| Crystal | Space group | System | Method | Remark | Result |
|---|---|---|---|---|---|
| TaPd | P4/nmm, #129 | Mo_Ta, site fraction 1/16 | HISS | - | DOS within ~0.4 eV of EF 0.405 states/eV per atom |
| AuSnSb | P2₁3, #198 | S_Sb, site fraction 1/8 | DFT-HSE06 | - | DOS within ~0.4 eV of EF 0.307 states/eV per atom |
| VW4CN4 | P3m1 | neutral W-on-V antisite, 40-atom cell | SG4 | doubtful: the cells may differ in a second way, such as a distortion that only some of them made, so their differences needn't come from the stated change | DOS within ~0.4 eV of EF 0.400 states/eV per atom |
| WPt₁₄Pd | P4/mmm, #123 | V_Pt⁰ (site 5 of 5), cell size N_atoms = 32 | BEEF-vdW | - | DOS within ~0.4 eV of EF 1.182 states/eV per atom |
| EuPt₂ | Fd3̄m, #227 | Ir_Pt, site fraction 1/16 | DFT-PBEsol | doubtful | DOS within ~0.4 eV of EF 2.635 states/eV per atom |
| TiMoNi₄Si₉ | Cm, #8 | Cu_Ni (site 4 of 4), site fraction 1/12 | DFT (LDA) | - | DOS within ~0.4 eV of EF 0.433 states/eV per atom |
| Pd₃Tl₂Se₂ | R3̄m, #166 | - | r²SCAN+SOC | - | DOS within ~0.4 eV of EF 0.506 states/eV per atom |
| Hf10In3Sb3 | P-62m | - | N12 | - | DOS within ~0.4 eV of EF 0.663 states/eV per atom |
| Mo₂VSnS₈ | P3m1, #156 | Sb_Mo (site 1 of 2), site fraction 1/6 | DFT-r2SCAN | - | DOS within ~0.4 eV of EF 0.212 states/eV per atom; spin polarization near the Fermi level 10.34 %; total spin moment ms of the cell 3.073 μ_B; max. atomic spin moment ms 1.118 μ_B |
| NbW₆CN₆ | P3m1, #156 | As_N (site 4 of 6), As doping level: 16.7% | r²SCAN+rVV10 | - | DOS within ~0.4 eV of EF 0.391 states/eV per atom |
| FeAl2Cd4 | C2/m | - | DFT-r2SCAN | - | DOS within ~0.4 eV of EF 0.398 states/eV per atom; spin polarization near the Fermi level -32.45 %; max. atomic spin moment ms 2.217 μ_B; ΔE_mix vs. Cmcm FeAl₆ and Cmcm FeCd₆ 114.4 meV per atom |
| TiHf2C2N | P3m1 | neutral C vacancy (next to 3 Hf and 3 Ti), 24-atom cell | r²SCAN+SOC | - | DOS within ~0.4 eV of EF 0.256 states/eV per atom |